Simulation summary

formula; space group; case; functional; calculated band gap [eV]
hafnium zirconium titanium sulfide HfZr2TiS8; Pm; freestanding sheet, 1 monolayer; HSE06+D3; 1.58
silver zinc aluminum sulfide AgZn2AlS4; I-42m; -; DFT-HSE06; 3.06
ruthenium cobalt gallium germanide RuCoGaGe; F-43m; (110)-oriented surface, slab thickness = 8.3 Å; r²SCAN+rVV10; 0.00
Ag4Cu; P4/mmm; -; r²SCAN+rVV10; 0.00